AgSeO3 (P21/m), +1.5% biaxial strain in the (001) plane / hybrid DFT (HSE06) (remark: without LO-TO splitting) / highest phonon wavenumber at q = 0 (without LO–TO splitting): 879 cm⁻¹
MgSSeZn (Pmm2, orthorhombic), -1% (001) biaxial strain / DFT (PBEsol) / volume: 22.3 Å^3/atom
Ag4S2SeSn2Te3 (P1, triclinic) / DFT (PBEsol) / G_Hill: 13.02 GPa / Hill Young's modulus E_H: 35.88 GPa / maximum zone-centre phonon frequency ω_max of the modelled cell: 276.4 cm⁻¹ / ΔH_mix relative to Ag2SnSSe2 (Cmc21) and Ag2SnSTe2 (Cmc21): 2.393 meV/atom / Voigt-Reuss-Hill Poisson ratio ν_VRH: 0.378 / polycrystalline longitudinal sound velocity: 3.361 km s⁻¹
BaCrF6 (R-3m, rhombohedral), -0.5% (0001) biaxial strain / DFT (r2SCAN) (remark: doubtful: the run may have ended in a false, metastable or unconverged electronic or spin state) / density of states within about 0.2 eV of the Fermi energy: 0.631 states/eV per atom / spin polarization P close to the Fermi level: 100 %